{"compound": "CsMoSeO6", "space_group": "P312", "method": "MACE-MPA-0 (machine-learned potential)", "remark": "without LO-TO splitting", "highest optical phonon frequency at Γ [cm^-1]": 625}
{"compound": "Cs3KRb2Te6", "space_group": "Imm2", "method": "SevenNet-l3i5 (machine-learned potential)", "remark": "doubtful: it relaxed to a cell whose proportions differ from the given one's by over 8%; without LO-TO splitting", "highest optical phonon frequency at Γ [cm^-1]": 185}
{"compound": "Cs4Sr2Cl4IBr3", "space_group": "Amm2", "method": "GGA-PBEsol", "remark": "without LO-TO splitting", "highest optical phonon frequency at Γ [cm^-1]": 262}
{"compound": "ZrSiTe", "system": "sheet, +2% uniaxial strain along a shortest lattice vector", "method": "r²SCAN", "remark": "without LO-TO splitting", "highest optical phonon frequency at Γ [cm^-1]": 338}
{"compound": "tetragonal CHN", "space_group": "I4mm", "system": "pressure: 0.5 GPa", "method": "HSE06+D3", "remark": "without LO-TO splitting", "highest optical phonon frequency at Γ [cm^-1]": 3206}
{"compound": "Pb5HgSe6", "space_group": "C2/m", "method": "PET-OMAD-S (machine-learned potential)", "remark": "without LO-TO splitting", "highest optical phonon frequency at Γ [cm^-1]": 142}
{"compound": "CdTaNO2", "space_group": "P4mm", "method": "SevenNet-l3i5 (machine-learned potential)", "remark": "without LO-TO splitting", "highest optical phonon frequency at Γ [cm^-1]": 807}
{"compound": "Mg3Zr4Al", "space_group": "P4/mmm", "method": "GGA-PBEsol", "remark": "without LO-TO splitting", "highest optical phonon frequency at Γ [cm^-1]": 274}